## Cu2ZnGaSi2P3S3 (space group #144)
r²SCAN+rVV10 results
volume: 18.2 Å³/atom

## B22P3S4 (space group P-3m1)
r2SCAN meta-GGA results
volume: 10.5 Å³/atom

## ZrRhAs (space group #216)
r2SCAN meta-GGA results
volume: 18.6 Å³/atom

## PtSnSb2 (space group Immm)
r²SCAN+rVV10 results
volume: 25.9 Å³/atom